At the r2SCAN level, Ge3LaPt (P2/m) shows a volume-normalized absorption cross section of a small nanosphere in water (400–700 nm) of 14 μm²/μm³ and a volume-normalized absorption cross section of a small nanosphere in water (700–1350 nm) of 5.5 μm²/μm³.
According to r²SCAN+rVV10, BiCaLa (I4/mmm) has a volume-normalized absorption cross section of a small nanosphere in water (400–700 nm) of 11 μm²/μm³ and a volume-normalized absorption cross section of a small nanosphere in water (700–1350 nm) of 7.4 μm²/μm³.
At the r²SCAN+rVV10 level, BiPdSr (P63/mmc) shows a volume-normalized absorption cross section of a small nanosphere in water (400–700 nm) of 26 μm²/μm³ and a volume-normalized absorption cross section of a small nanosphere in water (700–1350 nm) of 9.3 μm²/μm³.
According to r2SCAN, B2CrHf (Amm2) has a volume-normalized absorption cross section of a small nanosphere in water (400–700 nm) of 13 μm²/μm³ and a volume-normalized absorption cross section of a small nanosphere in water (700–1350 nm) of 3.4 μm²/μm³.
At the r2SCAN level, Nb2Ni3Rh3 (Pmmm) shows a volume-normalized absorption cross section of a small nanosphere in water (400–700 nm) of 6.5 μm²/μm³ and a volume-normalized absorption cross section of a small nanosphere in water (700–1350 nm) of 2.1 μm²/μm³.
According to r2SCAN, Ba2Ga3GePd4 (P-4m2) has a volume-normalized absorption cross section of a small nanosphere in water (400–700 nm) of 33 μm²/μm³ and a volume-normalized absorption cross section of a small nanosphere in water (700–1350 nm) of 4.3 μm²/μm³.
At the r2SCAN level, Ba2Mg3Sr (P4/mmm) shows a volume-normalized absorption cross section of a small nanosphere in water (400–700 nm) of 30 μm²/μm³ and a volume-normalized absorption cross section of a small nanosphere in water (700–1350 nm) of 11 μm²/μm³.
According to r2SCAN, CPdTi2 (R-3m) has a volume-normalized absorption cross section of a small nanosphere in water (400–700 nm) of 13 μm²/μm³ and a volume-normalized absorption cross section of a small nanosphere in water (700–1350 nm) of 6.2 μm²/μm³.